Computed values

Crystal & System & Method & Remark & Result \\
\hline
a shorted capacitor of tetragonal (P4mm) BaTiO3 (001) between O-ended RuO2(110) electrodes & 11 cation planes thick, ending in BaO, rutile RuO2 strained to fit the film, single domain, polarity named as it started, at the interface that the polarization points toward & r2SCAN+rVV10 & not checked against measurements; the film didn't stay uniform, so its phase and any polarization are only the starting ones; an interface reacted & 2D density of O(film)···Ru(electrode) close contacts 1.3 per nm²; shortest O(film)–Ru(electrode) distance 1.93 Å; mean contact distance between the film's oxygen and the electrode's ruthenium atoms 1.93 Å; 2D density of Ba(film)···O(electrode) close contacts 11.4 per nm²; shortest Ba(film)–O(electrode) distance 2.57 Å; mean contact distance between the film's barium and the electrode's oxygen atoms 2.85 Å \\
a shorted capacitor of polar (Pca21) ZrO2 (111) between Ru(0001) electrodes & 6 cation planes thick, hcp Ru strained to fit the film, abrupt single-domain model, polarization counted from cubic fluorite, with 1/2 O removed and 1/2 F added for each outermost cation at its top interface, polarized away from the top interface, at the interface that the polarization points toward & r2SCAN+rVV10 & not checked against measurements & 2D density of O(film)···Ru(electrode) close contacts 6.6 per nm²; shortest O(film)–Ru(electrode) distance 2.03 Å; mean contact distance between the film's oxygen and the electrode's ruthenium atoms 2.08 Å; 2D density of Zr(film)···Ru(electrode) close contacts 30.6 per nm²; shortest Zr(film)–Ru(electrode) distance 2.96 Å; mean contact distance between the film's zirconium and the electrode's ruthenium atoms 3.35 Å \\